PET-OMat-S (machine-learned potential) gives rhombohedral bismuth ((0001) in-plane biaxial strain of -1.5%) an E_strain of 3.136 meV per atom and an average in-plane stress (tensile positive) of -0.895 GPa. EAM (force field) gives FeCoPtNi (space group Pmmm) ([010] axis strained uniaxially by -2%) an E_strain of 0.864 meV per atom and a σ (uniaxial, tension positive) of -1.085 GPa. PET-OMat-S (machine-learned potential) predicts that TiMo (space group C2/m) (+1.5% uniaxial strain along [001]) has an E_strain of 1.347 meV per atom and a σ (uniaxial, tension positive) of 1.781 GPa. LCBOP (force field) gives a sheet of C (+1% uniaxial strain in its plane, at right angles to a shortest lattice vector) an E_strain of 2.519 meV per atom and a σ2D (uniaxial, tensile positive) of 3.058 N/m. PET-OMat-S (machine-learned potential) predicts that InGaNAs (space group R3m) ((112̄0) in-plane biaxial strain of +1%) has an E_strain of 0.986 meV per atom and an average in-plane stress (tensile positive) of 0.778 GPa. PET-OMat-S (machine-learned potential) predicts that CuPt-ordered InGaSb2 (space group R3m) (+1% uniaxial strain along [11-20]) has an E_strain of 0.546 meV per atom and a σ (uniaxial, tension positive) of 0.528 GPa. PET-OMat-S (machine-learned potential) gives thortveitite-type indium germanate (+1.6% [100] uniaxial strain, lateral dimensions fixed) an E_strain of 2.100 meV per atom and a σ (uniaxial, tension positive) of 3.070 GPa. PBE gives Al₄Te₂SeS (space group Pm) (ε_biax = +1% in the (100) plane, all other strains zero) an E_strain of 1.220 meV per atom, an average in-plane stress (tensile positive) of 0.705 GPa and a hole effective mass mh* harmonically averaged over directions of 1.560 mₑ.